Simulation summary

Formula & System & Functional & Remark & Bader effective charge of Cl [e] & Cl partial volume (approx.) [Å³] & Largest shift in a host atom's position (one nitrogen atom) [Å] \\
\hline
excess chlorine atom in a-Ta4N5 & in one cell, at the highest saddle of the easiest endless path, with nearby atoms Ta 2.36, N 2.38, N 2.43, N 2.52, N 2.52, Ta 2.58, Ta 2.63, Ta 2.99 Å away & r²SCAN & a learned potential made the glass & -0.63 & 13.9 & 0.78 \\